crystal & symmetry & case & functional & remark & electron effective mass [mₑ] \\
\hline
Al$_{2}$InPAs$_{2}$ & Imm2 & - & DFT (LDA) & - & 0.09 \\
Al$_{2}$AsP & P3m1 & (1,1) superlattice & PW91 & doubtful & 0.33 \\
AlGaInScO$_{6}$ & R3 & (2,2) superlattice & WC & - & 0.34 \\
ZnSrF$_{4}$ & P4/mmm & - & PBEsol+D3(BJ) & - & 0.47 \\